TASK gives Sr₃Al₂Te₂O₁₂ (P4̄m2) a calculated TASK lowest direct band gap minus fundamental band gap of 0.00 eV. TASK predicts that Sr2AlSbO6 (Fm-3m) has a calculated TASK lowest direct band gap minus fundamental band gap of 0.00 eV. TASK predicts that BaLa2O4 (P63/mmc) has a calculated TASK lowest direct band gap minus fundamental band gap of 0.07 eV. TASK predicts that sodium lutetium tetrafluoride (P4/mmm) has a calculated TASK lowest direct band gap minus fundamental band gap of 0.00 eV.